{"formula": "cubic BAs", "sg": "F-43m", "case": "vacancy on B's site, charge -3, no free-carrier scattering, 1e20 defects/cm³", "xc": "HSE06 (partly with r2SCAN force constants) + T-matrix and Boltzmann transport", "remark": "the same calculation in r2SCAN missed its lab check on dopants that give free carriers; from a small supercell, whose images affect the defect strongly; a lower structure may have been missed; this charge state may not be the stable one", "relative reduction in κph (300 K) [%]": 93, "added lattice thermal resistivity Δ(1/κL) at 300 K [m K/kW]": 7.7}
{"formula": "3C-carborundum", "sg": "F4̄3m", "case": "Mo on the Si site, N_defect = 1e20 cm^-3, charge state +2, free-carrier scattering omitted", "xc": "HSE06 (partly with r2SCAN force constants) + T-matrix and Boltzmann transport", "remark": "the same calculation in r2SCAN missed its lab check on dopants that give free carriers; the defect's scattering is probably a little low; may not be converged in the phonon mesh; from a small supercell, whose images affect the defect strongly", "relative reduction in κph (300 K) [%]": 62, "added lattice thermal resistivity Δ(1/κL) at 300 K [m K/kW]": 3.0}
{"formula": "c-indium sesquioxide", "case": "Fe on the In site, indium site of point symmetry S₆, charge-neutral, total spin moment 5 μB per defect, defect density 1e20 cm⁻³", "xc": "PBEsol (partly with r2SCAN force constants) + T-matrix and Boltzmann transport", "remark": "the same calculation in r2SCAN missed its lab check; leaves out scattering by the defect's spin or reorientation", "relative reduction in κph (300 K) [%]": 3.0, "added lattice thermal resistivity Δ(1/κL) at 300 K [m K/kW]": 2.4}
{"formula": "IGZO", "sg": "R3m", "case": "vanadium on the Ga site, ordered structure, charge state +2, phonon-carrier scattering neglected, defect concentration 1×10²⁰ cm⁻³, directionally averaged", "xc": "HSE06 (partly with r2SCAN force constants) + T-matrix and Boltzmann transport", "remark": "the same calculation in r2SCAN missed its lab check on dopants that give free carriers; the defect's scattering is probably a little low; the real, disordered material conducts heat much less well; probably a little high, from the phonon mesh", "relative reduction in κph (300 K) [%]": 11, "added lattice thermal resistivity Δ(1/κL) at 300 K [m K/kW]": 4.7}
{"formula": "aluminium nitride", "case": "Zn at an interstitial site, isotropic average, with 1e20 neutral defects per cm³", "xc": "r2SCAN + T-matrix and Boltzmann transport", "remark": "this method missed its lab check", "relative reduction in κph (300 K) [%]": 67, "added lattice thermal resistivity Δ(1/κL) at 300 K [m K/kW]": 5.9}
{"formula": "alpha-aluminium oxide", "sg": "R3̄c", "case": "Si on the Al site, direction-averaged, q = +1, n_def = 1e20 cm⁻³, carrier-phonon scattering not included", "xc": "HSE06 (partly with r2SCAN force constants) + T-matrix and Boltzmann transport", "remark": "the same calculation in r2SCAN missed its lab check on dopants that give free carriers; the defect's scattering is probably a little low", "relative reduction in κph (300 K) [%]": 3.7, "added lattice thermal resistivity Δ(1/κL) at 300 K [m K/kW]": 1.0}
{"formula": "zinc-blende Ge₀.₅Si₀.₅", "sg": "F4̄3m", "case": "B at an interstitial site, ordered cell, defect charge +1, defect density 1e20 cm⁻³, scattering by free carriers not included", "xc": "r2SCAN + T-matrix and Boltzmann transport", "remark": "this method missed its lab check on dopants that give free carriers; the real, disordered material conducts heat much less well", "relative reduction in κph (300 K) [%]": 37, "added lattice thermal resistivity Δ(1/κL) at 300 K [m K/kW]": 4.6}
{"formula": "wurtzite BeO", "sg": "P63mc", "case": "B on Be's site, charge +1, no free-carrier scattering, 1e20 defects/cm³, averaged over directions", "xc": "HSE06 (partly with r2SCAN force constants) + T-matrix and Boltzmann transport", "remark": "the same calculation in r2SCAN missed its lab check on dopants that give free carriers; the defect's scattering is probably a little low", "relative reduction in κph (300 K) [%]": 28, "added lattice thermal resistivity Δ(1/κL) at 300 K [m K/kW]": 1.0}
{"formula": "zinc-blende aluminium phosphide", "case": "Si on the P site, N_defect = 1e20 cm^-3, charge state -1, free-carrier scattering omitted", "xc": "r2SCAN + T-matrix and Boltzmann transport", "remark": "this method missed its lab check on dopants that give free carriers; the defect's scattering is probably a little low; the change in the bonds probably reaches beyond the atoms calculated", "relative reduction in κph (300 K) [%]": 14, "added lattice thermal resistivity Δ(1/κL) at 300 K [m K/kW]": 1.6}
{"formula": "beta-gallia", "sg": "C2/m", "case": "Hf on the Ga site, octahedral Ga site, +1 charge state, free-carrier scattering neglected, defect concentration 1×10²⁰ cm⁻³, directionally averaged", "xc": "PBEsol (partly with r2SCAN force constants) + T-matrix and Boltzmann transport", "remark": "the same calculation in r2SCAN missed its lab check on dopants that give free carriers; the defect's scattering is probably a little low; probably a little high, from the phonon mesh", "relative reduction in κph (300 K) [%]": 22, "added lattice thermal resistivity Δ(1/κL) at 300 K [m K/kW]": 16}
{"formula": "gallium(III) nitride", "case": "Al on the Ga site, isotropic average, with 1e20 neutral defects per cm³", "xc": "r2SCAN + T-matrix and Boltzmann transport", "remark": "this method missed its lab check", "relative reduction in κph (300 K) [%]": 28, "added lattice thermal resistivity Δ(1/κL) at 300 K [m K/kW]": 1.6}
{"formula": "AlSb", "sg": "F-43m", "case": "Ge on Sb's site, charge -1, no free-carrier scattering, 1e20 defects/cm³", "xc": "r2SCAN + T-matrix and Boltzmann transport", "remark": "this method missed its lab check on dopants that give free carriers; the defect's scattering is probably a little low", "relative reduction in κph (300 K) [%]": 34, "added lattice thermal resistivity Δ(1/κL) at 300 K [m K/kW]": 8.1}
{"formula": "cadmium(II) telluride", "case": "Zn on the Cd site, neutral defects at 1e20 cm⁻³", "xc": "HSE06 (partly with r2SCAN force constants) + T-matrix and Boltzmann transport", "remark": "the same calculation in r2SCAN missed its lab check; a lower structure may have been missed; this charge state may not be the stable one", "relative reduction in κph (300 K) [%]": 7.8, "added lattice thermal resistivity Δ(1/κL) at 300 K [m K/kW]": 13}
{"formula": "zinc-blende GaAs", "sg": "F-43m", "case": "Sb on As's site, neutral, 1e20 defects/cm³", "xc": "HSE06 (partly with r2SCAN force constants) + T-matrix and Boltzmann transport", "remark": "the same calculation in r2SCAN missed its lab check", "relative reduction in κph (300 K) [%]": 19, "added lattice thermal resistivity Δ(1/κL) at 300 K [m K/kW]": 4.9}
{"formula": "aluminium arsenide", "case": "O on the As site, 1×10²⁰ cm⁻³ defects in the -1 charge state, O displaced from the lattice site on relaxation, without phonon–carrier scattering", "xc": "PBEsol (partly with r2SCAN force constants) + T-matrix and Boltzmann transport", "remark": "the same calculation in r2SCAN missed its lab check on dopants that give free carriers; the defect's scattering is probably a little low", "relative reduction in κph (300 K) [%]": 61, "added lattice thermal resistivity Δ(1/κL) at 300 K [m K/kW]": 22}
{"formula": "beta-trisilicon tetranitride", "sg": "P6₃/m", "case": "nitrogen monovacancy (V_N), N Wyckoff site 6h, +1 charge state, defect density 1 × 10²⁰ cm⁻³, phonon-carrier scattering neglected, orientational average", "xc": "PBEsol (partly with r2SCAN force constants) + T-matrix and Boltzmann transport", "remark": "the same calculation in r2SCAN missed its lab check on dopants that give free carriers; the defect's scattering is probably a little low; this method makes the pure crystal's conductivity far too high; a defect's relative effect may be much too large; a lower structure may have been missed; this charge state may not be the stable one", "relative reduction in κph (300 K) [%]": 57}
{"formula": "MgO", "sg": "Fm-3m", "case": "V on Mg's site, neutral, 3 unpaired electrons, 1e20 defects/cm³", "xc": "HSE06 (partly with r2SCAN force constants) + T-matrix and Boltzmann transport", "remark": "the same calculation in r2SCAN missed its lab check; leaves out scattering by the defect's spin or reorientation", "relative reduction in κph (300 K) [%]": 9.2, "added lattice thermal resistivity Δ(1/κL) at 300 K [m K/kW]": 1.9}
{"formula": "gallium(III) phosphide", "case": "O at an interstitial site, neutral defects at 1e20 cm⁻³", "xc": "r2SCAN + T-matrix and Boltzmann transport", "remark": "this method missed its lab check; rough, as an atom is too loosely held to be harmonic", "relative reduction in κph (300 K) [%]": 48, "added lattice thermal resistivity Δ(1/κL) at 300 K [m K/kW]": 8.7}
{"formula": "carbon", "sg": "Fd3̄m", "case": "substitutional Se atom, neutral defects at 1e20 cm⁻³", "xc": "HSE06 (partly with r2SCAN force constants) + T-matrix and Boltzmann transport", "remark": "the same calculation in r2SCAN missed its lab check; from a small supercell, whose images affect the defect strongly; rough, as an atom is too loosely held to be harmonic; rough, as it relaxed to another structure than r2SCAN's; that move may be an artifact of one k-point; rough, as its distortion may be an artifact of one k-point", "relative reduction in κph (300 K) [%]": 90, "added lattice thermal resistivity Δ(1/κL) at 300 K [m K/kW]": 3.3}
{"formula": "monoclinic hafnium dioxide", "sg": "P2₁/c", "case": "Sn on the Hf site, direction-averaged, q = -2, n_def = 1e20 cm⁻³, carrier-phonon scattering not included", "xc": "PBEsol (partly with r2SCAN force constants) + T-matrix and Boltzmann transport", "remark": "the same calculation in r2SCAN missed its lab check on dopants that give free carriers; the defect's scattering is probably a little low; the host's anharmonic force constants fit less well than usual", "relative reduction in κph (300 K) [%]": 16, "added lattice thermal resistivity Δ(1/κL) at 300 K [m K/kW]": 15}
{"formula": "elemental silicon", "case": "substitutional W atom, charge q = 0, 2S = 2, n_def = 1×10²⁰ cm⁻³", "xc": "HSE06 (partly with r2SCAN force constants) + T-matrix and Boltzmann transport", "remark": "the same calculation in r2SCAN missed its lab check; leaves out scattering by the defect's spin or reorientation; from a small supercell, whose images affect the defect strongly", "relative reduction in κph (300 K) [%]": 67, "added lattice thermal resistivity Δ(1/κL) at 300 K [m K/kW]": 12}
{"formula": "cubic boron monophosphide", "case": "Cr on the B site, charge q = 0, 2S = 3, n_def = 1×10²⁰ cm⁻³", "xc": "PBEsol (partly with r2SCAN force constants) + T-matrix and Boltzmann transport", "remark": "the same calculation in r2SCAN missed its lab check; leaves out scattering by the defect's spin or reorientation; rough, as its electronic state depends on the k-points; sensitive to a small gap between the defect's levels", "relative reduction in κph (300 K) [%]": 82, "added lattice thermal resistivity Δ(1/κL) at 300 K [m K/kW]": 9.2}
{"formula": "indium(III) arsenide", "case": "Ca on the In site, N_defect = 1e20 cm^-3, charge state -1, free-carrier scattering omitted", "xc": "PBEsol (partly with r2SCAN force constants) + T-matrix and Boltzmann transport", "remark": "the same calculation in r2SCAN missed its lab check on dopants that give free carriers; the defect's scattering is probably a little low; the host's gap nearly or wholly closes in this functional", "relative reduction in κph (300 K) [%]": 54, "added lattice thermal resistivity Δ(1/κL) at 300 K [m K/kW]": 57}